| formula | symmetry | case | theory | isotropic part of the surface stress tensor (positive for tension) [N/m] |
|---|---|---|---|---|
| monoclinic As2Te3 (201) surface | - | Te-terminated, with Te and As beneath | r²SCAN+rVV10 | 0.4 |
| La6OsI10 (011) surface | P-1, no. 2 | I-terminated, with I (out of LaI), I, La (out of LaI), La and La beneath | r²SCAN+rVV10 | 0.0 |
| Ti2NiIr (110) surface | Fm-3m, no. 225 | Ti2NiIr-terminated, with Ti2NiIr beneath | r²SCAN | 3.5 |
| WO3 | P21/c | (102) surface, ending in O over O and W | r²SCAN | -0.8 |
| β-SnS (131) surface | Cmcm, no. 63 | Sn-terminated, with S beneath | r²SCAN+rVV10 | -0.6 |
| VRh (100) surface | P4/mmm, no. 123 | terminated by a half-occupied layer of Rh, with V beneath | r²SCAN | 0.1 |
| Y3ScIn12 | P4/mmm | (114) surface, ending in Y3ScIn12 over Y3ScIn12 | r²SCAN | 2.0 |
| Ba3Ga2Al3 (0001) surface | P63/mmc, no. 194 | terminated by a half-occupied layer of Ba, with Ga beneath | r²SCAN | 0.6 |
| SbTeSe (100) surface | C2/m, no. 12 | Te-terminated, with Se beneath | r²SCAN+rVV10 | 0.5 |
| Pd2Pt2SeS3 (114) surface | P-4m2, no. 115 | Pd2Pt2SeS3-terminated, with Pd2Pt2SeS3 beneath | r²SCAN | 0.5 |
| FeNi8 (110) surface | I4/mmm, no. 139 | terminated by 3 Ni, with FeNi2 beneath | r²SCAN | 2.0 |
| SrMg4Ge2 (211) surface | P42/mnm, no. 136 | Mg-terminated, with MgGe beneath | r²SCAN | 0.8 |